Simulation summary

When Cu(111)/Ba3V2O8(0001) is calculated with r²SCAN+rVV10 with HSE06 band edges (remark: this method failed a lab check: a barrier's change between two metals on one substrate), the ΦBn is 3.41 eV and the ΦBp is 1.93 eV.
We ran r²SCAN+rVV10 with HSE06 band edges on In(101) on NaCl(001) (rock salt structure) and found that its ΦBn is 2.73 eV.
When P63/mmc AuSn(10-11) on C2/m CuNbO3(110) is calculated with r²SCAN+rVV10 with HSE06 band edges (remark: this method failed a lab check: a barrier's change between two metals on one substrate), the ΦBn is 0.286 eV and the ΦBp is 1.96 eV.
When monolayer WS2 on Ga(010) is calculated with r²SCAN+rVV10 with HSE06 band edges (remark: this method failed a lab check: a barrier's change between two contacts, against spectra), the ΦBn is 0.696 eV and the ΦBp is 1.37 eV.
When LuSi on top of Si(111) is calculated with r²SCAN with HSE06 band edges, the ΦBn is 0.405 eV and the ΦBp is 0.714 eV.
We ran r²SCAN+rVV10 with HSE06 band edges on Au(111)/Nd2O2Se(0001) (remark: this method failed a lab check: a barrier's change between two metals on one substrate; 4f levels left out) and found that its ΦBn is 2.10 eV and its ΦBp is 0.881 eV.
We ran r²SCAN+rVV10 with HSE06 band edges on the Ag(111)/In2O3(01−12) (corundum structure) interface and found that its ΦBn is 0.0939 eV. Measurements on Ag on In2O3 find a Schottky barrier for electrons of 0.22 eV (single crystal, melt-grown, cleaved in ultrahigh vacuum).
When Sb on top of CdS(10-10) is calculated with r²SCAN with HSE06 band edges (remark: this method failed a lab check: a barrier's change between two contacts on one III–V crystal; this method failed a lab check: a barrier's change between two nitrides or other such compounds on Si or Ge), the ΦBn is 0.457 eV and the ΦBp is 1.71 eV.
We ran r²SCAN+rVV10 with HSE06 band edges on MoC(10-11)/Ag4SiO4(101) (remark: this method failed a lab check: a barrier's change between two metals on one substrate) and found that its ΦBn is 0.463 eV and its ΦBp is 1.34 eV.
When Pm-3m TmAu(110) on F-43m CuI(110) is calculated with r²SCAN+rVV10 with HSE06 band edges (remark: this method failed a lab check: a barrier's change between two metals on one substrate; 4f levels left out), the ΦBn is 1.37 eV and the ΦBp is 1.18 eV.
We ran r²SCAN+rVV10 with HSE06 band edges on Mg(0001)/SrHCl(001) (remark: this method failed a lab check: a barrier's change between two metals on one substrate) and found that its ΦBn is 1.80 eV and its ΦBp is 3.24 eV.
We ran r²SCAN+rVV10 with HSE06 band edges on LaH2(111)/SrF2(111) (remark: this method failed a lab check: a barrier's change between two metals on one substrate) and found that its ΦBn is 1.42 eV and its ΦBp is 7.65 eV.
We ran r²SCAN+rVV10 with HSE06 band edges on Ag(100)/RuGa2(111) (remark: this method failed a lab check: a barrier's change between two metals on one substrate) and found that its ΦBn is 0.943 eV and its ΦBp is -0.354 eV.
We ran r²SCAN+rVV10 with HSE06 band edges on hexagonal La(0001)/SrZn2As2(10-11), lattice match 3 (remark: this method failed a lab check: a barrier's change between two metals on one substrate) and found that its ΦBn is 0.241 eV and its ΦBp is 0.847 eV.
We ran r²SCAN+rVV10 with HSE06 band edges on SrRuO3(010)/tetragonal BaTiO3(100) (remark: this method failed a lab check: a barrier's change between two metals on one substrate) and found that its ΦBn is 1.02 eV and its ΦBp is 2.26 eV.
When the W(110)/LiYF4(101) (scheelite type) interface is calculated with r²SCAN+rVV10 with HSE06 band edges, the ΦBn is 4.00 eV.
We ran r²SCAN+rVV10 with HSE06 band edges on ZrNi3(10-10)/SrCN2(01-12) (remark: this method failed a lab check: a barrier's change between two metals on one substrate) and found that its ΦBn is 1.76 eV and its ΦBp is 2.65 eV.
We ran r²SCAN+rVV10 with HSE06 band edges on Pd(100)/ZnAl2O4(100), lattice match 3 (remark: this method failed a lab check: a barrier's change between two metals on one substrate) and found that its ΦBn is 2.72 eV and its ΦBp is 3.32 eV.
When Au(110)/ZnCr2O4(110), lattice match 2 is calculated with r²SCAN+rVV10 with HSE06 band edges (remark: this method failed a lab check: a barrier's change between two metals on one substrate), the ΦBn is 2.13 eV and the ΦBp is 2.13 eV.
When HfSi(110)/InGaP2(001) [zincblende (100)] is calculated with r²SCAN+rVV10 with HSE06 band edges (remark: this method failed a lab check: a barrier's change between two metals on one substrate), the ΦBn is 0.811 eV and the ΦBp is 0.970 eV.
When Ti on top of GaSb(001) is calculated with r²SCAN with HSE06 band edges (remark: this method failed a lab check: a barrier's change between two contacts on one III–V crystal; this method failed a lab check: a barrier's change between two nitrides or other such compounds on Si or Ge), the ΦBn is 0.345 eV and the ΦBp is 0.193 eV.
When ML GaTe contacted by Sc(0001) is calculated with r²SCAN+rVV10 with HSE06 band edges (remark: the sheet didn't stay whole; this method failed a lab check: a barrier's change between two contacts, against spectra), the ΦBn is 0.886 eV and the ΦBp is 1.24 eV.
We ran r²SCAN+rVV10 with HSE06 band edges on Cmcm ZrSi2(001) on P63/mmc BaAgP(11-20), fit 4 (remark: this method failed a lab check: a barrier's change between two metals on one substrate) and found that its ΦBn is 0.0915 eV and its ΦBp is 0.643 eV.
When NiSi on top of InAlP2(001) is calculated with r²SCAN with HSE06 band edges (remark: this method failed a lab check: a barrier's change between two contacts on one III–V crystal; this method failed a lab check: a barrier's change between two nitrides or other such compounds on Si or Ge), the ΦBn is 1.02 eV and the ΦBp is 1.21 eV.
We ran r²SCAN+rVV10 with HSE06 band edges on WSi2(001)/MgO(100) (remark: this method failed a lab check: a barrier's change between two metals on one substrate) and found that its ΦBn is 3.04 eV and its ΦBp is 3.65 eV.
When Ta2B(101)/SrNb2O6(010) is calculated with r²SCAN+rVV10 with HSE06 band edges (remark: this method failed a lab check: a barrier's change between two metals on one substrate), the ΦBn is 0.318 eV and the ΦBp is 4.19 eV.
When Au(111) on CaMoO4(001) (scheelite structure) is calculated with r²SCAN+rVV10 with HSE06 band edges, the ΦBn is 1.15 eV.
When Pt(100)/BaO2(001) is calculated with r²SCAN+rVV10 with HSE06 band edges (remark: this method failed a lab check: a barrier's change between two metals on one substrate), the ΦBn is 2.37 eV and the ΦBp is 1.48 eV.
When Pnma Ru2Si(001) on R-3 CaSnO3(01-12), fit 2 is calculated with r²SCAN+rVV10 with HSE06 band edges (remark: this method failed a lab check: a barrier's change between two metals on one substrate), the ΦBn is 1.33 eV and the ΦBp is 3.47 eV.
When Fm-3m Cu(100) on Immm K2PtS2(001) is calculated with r²SCAN+rVV10 with HSE06 band edges (remark: this method failed a lab check: a barrier's change between two metals on one substrate), the ΦBn is 1.83 eV and the ΦBp is 0.572 eV.
We ran r²SCAN+rVV10 with HSE06 band edges on P6/mmm ZrB2(10-11) on F-43m TaRuSb(110) (remark: this method failed a lab check: a barrier's change between two metals on one substrate) and found that its ΦBn is 0.749 eV and its ΦBp is 0.498 eV.
We ran r²SCAN with HSE06 band edges on La on top of InP(001) (remark: this method failed a lab check: a barrier's change between two contacts on one III–V crystal; this method failed a lab check: a barrier's change between two nitrides or other such compounds on Si or Ge) and found that its ΦBn is -0.333 eV and its ΦBp is 1.67 eV.